First-principles data

1. BaPdGe2(10-10) surface [R-3m, No. 166], 12.4 Å thick film: MACE-MPA-0 (machine-learned potential) γ_surf 0.74 J/m^2
2. TaMo(010) surface [C2/m, No. 12], 9.0 Å thick film: EAM (force field) γ_surf 2.15 J/m^2
3. YScAgZn [F-43m], (110) surface, 7.3 Å film: r2SCAN γ_surf 1.21 J/m^2
4. Ta3NbMo2(110) surface [P4/mmm, No. 123], 9.1 Å thick film: r2SCAN γ_surf 2.67 J/m^2
5. NaCd4As3(11-20) surface [R-3m, No. 166], 11.1 Å thick film: PET-OMAD-S (machine-learned potential) γ_surf 0.50 J/m^2
6. MgZnO2(100) surface [P-4m2, No. 115], 4.9 Å thick film: rigid-ion Morse (force field) γ_surf 1.29 J/m^2
7. Zr4C2TeSe(11-20) surface [P-6m2, No. 187], 8.7 Å thick film: HSEsol (remark: doubtful: it includes the strain energy of another functional's geometry) γ_surf 2.08 J/m^2
8. Sr2ZnO3(001) surface [C2/c, No. 15], 17.7 Å thick film: PBEsol γ_surf 1.02 J/m^2